| Crystal | Space group | Theory | Remark | Result |
|---|---|---|---|---|
| Rb2FeSi3O9 | P-1 | r2SCAN+U | - | elastic shear modulus 34 GPa; Young's modulus (Y) 89 GPa |
| Al₃Fe₂Mn | Pmmm | r2SCAN | - | mean energy for a set of vacant lattice sites 1.65 eV |
| SnPbPd | Cmce | r2SCAN | - | E_form -0.3 eV/atom |
| MnP-type tungsten phosphide | Pnma | LDA | - | E_form -0.5 eV/atom |
| Ge₅S₆ | F4̄3m | HSE06 | - | net magnetic moment μ 0.0 μB per atom |
| (111̄)-oriented VSbO₅ surface | C2/c | r2SCAN+rVV10 | may be polar | surface energy 1.1 J m-2 |
| HgBaTe₂ | I4/mcm | r2SCAN+rVV10 | - | atomic volume 38 Å³/atom |
| SnRh₃Sc₄ | R3̄m | r2SCAN | - | compression modulus 120 GPa |
| Na₂Sr₄O₁₀ | C2/m | r2SCAN | - | elastic shear modulus 37 GPa; Young's modulus (Y) 95 GPa |
| tin ditelluride | P3̄m1 | r2SCAN | - | net magnetic moment μ 0.0 μB per atom |
| (101̄0)-oriented Nb₅Ge₃C surface | P6₃/mcm | r2SCAN+rVV10 | - | electron work function 4.7 eV |
| CdAl2SiP4 | Pmn21 | r2SCAN | - | compression modulus 87 GPa |
| Ru2Se3S | P21 | r2SCAN+rVV10 | - | atomic volume 17 Å³/atom |
| ZnBeC₂N₄ | I4̄2d | r2SCAN | - | crystallographic density Dx 2.88 g cm⁻³; decomposition energy ΔEd (compound minus competing phases) 22 meV per atom; E_coh per atom 5.31 eV/atom |
| Hf₃Te₂ | P4/mnc | optB86b-vdW | - | net magnetic moment μ 0.0 μB per atom |
| (0001)-oriented Pt₂As surface | P6₃/mmc | r2SCAN | - | electron work function 5.1 eV |